Within HSE06, nitrogen vacancy near the interface of silicon (111) with Si₃N₄ (site in the amorphous Si₃N₄ film, 4.2 Å off interface 2, CN = 3 (Si)) (remark: one site in one model; shallow levels aren't counted; includes a wider rearrangement of the stack) is found to have a stable defect charge at EF − EV = 0, with EV that of Si of 1 e and a q(EF = EC), Si of 0.00 e.
Within HSE06, interstitial H near the interface of SiO2 on Si(110) (7.7 Å into the Si from interface 1, bonded to 2 Si at charge +1, bonded to 1 Si at charge -1) (remark: one site in one model; shallow levels aren't counted) is found to have a stable defect charge at EF − EV = 0, with EV that of Si of 1 e and a q(EF = EC), Si of -1 e.
Within TASK, a •Si≡Si_2O centre near the interface of Si(001)/SiO₂/La:HfO₂ (at a depth of 0.4 Å in Si, measured from interface 4 between its lower (001) face and SiO₂) (remark: one site in one model; shallow levels aren't counted) is found to have a stable defect charge at EF − EV = 0, with EV that of Si of 0.00 e and a q(EF = EC), Si of -1 e.